First-principles data

- triclinic ordered WTe2.5Se0.5 (space group P1): r²SCAN theoretical band gap 0.00 eV
- cubic GaCuGe (space group F-43m), cadmium dopant on a gallium site (CdGa), 1 in 8: HSE mean density of states in a window of roughly ±0.4 eV centred on EF 0.307 states/eV per atom